{"compound": "the gas-phase protolysis WCl5 + (CH3)3CNH2 → W((CH3)3CNH)Cl4 + HCl", "method": "ωB97X-D3(BJ)", "S(products) − S(reactants) at 298 K and 1 bar [J/(mol K)]": -28.5, "zero-point vibrational energy contribution to the heat of reaction [kJ/mol]": -10.4}
{"compound": "gas-phase ligand-exchange route leading from MoO2I2 + SiH3N(CH3)2 to MoO2(N(CH3)2)I + SiH3I", "method": "ωB97X-D3(BJ)", "S(products) − S(reactants) at 298 K and 1 bar [J/(mol K)]": -9.1, "zero-point vibrational energy contribution to the heat of reaction [kJ/mol]": -0.7}
{"compound": "gas-phase ligand exchange between Al(CH3)2Cl and AlI3 to form Al(CH3)2I and AlClI2", "method": "ωB97X-D3(BJ)", "S(products) − S(reactants) at 298 K and 1 bar [J/(mol K)]": 11.6, "zero-point vibrational energy contribution to the heat of reaction [kJ/mol]": 0.3}
{"compound": "the gas-phase protolysis Ir(MeCp)(chd) + HCl → Ir(chd)Cl + MeCpH", "system": "MeCpH: 1-methylcyclopentadiene, chd: 1,3-cyclohexadiene", "method": "ωB97X-D3(BJ)", "S(products) − S(reactants) at 298 K and 1 bar [J/(mol K)]": 53.6, "zero-point vibrational energy contribution to the heat of reaction [kJ/mol]": 7.8}
{"compound": "gas-phase reaction Ru(tmm)(CO)2 + Si(OH)(NH2)3 → RuH(OSi(NH2)3)(tmm)(CO)2", "system": "second reactant: a molecular model of a silanol on nitride; surface modeled: silicon nitride; tmm: trimethylenemethane", "method": "ωB97X-D3(BJ)", "remark": "the pair has a much lower bound form, so the molecule may stay on the site instead; the new group bends back onto the metal, which a surface may not allow; a species has a lower, rearranged form; a species is a high-lying triplet, not what would really form", "S(products) − S(reactants) at 298 K and 1 bar [J/(mol K)]": -164.2, "zero-point vibrational energy contribution to the heat of reaction [kJ/mol]": -11.6}
{"compound": "gas-phase protolysis Ni(CH2CHCH2)Cp + HCOOH → Ni(CH2CHCH2)(HCOO) + CpH", "method": "ωB97X-D3(BJ)", "S(products) − S(reactants) at 298 K and 1 bar [J/(mol K)]": 3.1, "zero-point vibrational energy contribution to the heat of reaction [kJ/mol]": -2.1}
{"compound": "gas-phase reaction HN(CH3)2 + Si(O)(OSiH3)2 → Si(OH)(OSiH3)2(N(CH3)2)", "system": "second reactant: a molecular model of a silanone, which is an Si=O; surface modeled: silica", "method": "ωB97X-D3(BJ)", "S(products) − S(reactants) at 298 K and 1 bar [J/(mol K)]": -164.8, "zero-point vibrational energy contribution to the heat of reaction [kJ/mol]": 4.0}
{"compound": "the gas-phase abstraction TaCl5 + CH3 → TaCl4 + CH3Cl", "method": "ωB97X-D3(BJ)", "S(products) − S(reactants) at 298 K and 1 bar [J/(mol K)]": 23.3, "zero-point vibrational energy contribution to the heat of reaction [kJ/mol]": 17.2}
{"compound": "gas-phase silylation reaction SiH2Cl2 + Si2Cl6 → SiH2ClSiCl3 + SiCl4", "method": "ωB97X-D3(BJ)", "S(products) − S(reactants) at 298 K and 1 bar [J/(mol K)]": 4.9, "zero-point vibrational energy contribution to the heat of reaction [kJ/mol]": -0.9}
{"compound": "the gas-phase protolysis Zn(CH3)2 + HCOOH → Zn(HCOO)(CH3) + CH4", "method": "ωB97X-D3(BJ)", "S(products) − S(reactants) at 298 K and 1 bar [J/(mol K)]": -21.8, "zero-point vibrational energy contribution to the heat of reaction [kJ/mol]": -1.4}
{"compound": "gas-phase protolysis Pt(CH3)2(cod) + HI → Pt(CH3)(cod)I + CH4", "system": "cod: 1,5-cyclooctadiene", "method": "ωB97X-D3(BJ)", "S(products) − S(reactants) at 298 K and 1 bar [J/(mol K)]": -5.5, "zero-point vibrational energy contribution to the heat of reaction [kJ/mol]": 11.0}
{"compound": "the gas-phase oxidative addition Rh(EtCp) + Si2H6 → Rh(EtCp)(SiH3)2", "method": "ωB97X-D3(BJ)", "remark": "a species has a lower, rearranged form", "S(products) − S(reactants) at 298 K and 1 bar [J/(mol K)]": -189.9, "zero-point vibrational energy contribution to the heat of reaction [kJ/mol]": 9.4}